monoclinic hafnium oxide, O interstitial (O(i)), charge -1, spin 1/2, about C1 symmetry, nucleus: Hf with 8 O at 2.05 to 2.32 Å, 2.18 Å from the atom with the most spin by r2SCAN on HSE06 geometries (remark: this charge is never the stable one; the isotropic part lacks core polarization) => ¹⁷⁷Hf Fermi contact hyperfine interaction -19.3 MHz, axial part (A∥ − A_iso)/2 of the ¹⁷⁷Hf hyperfine tensor -0.62 MHz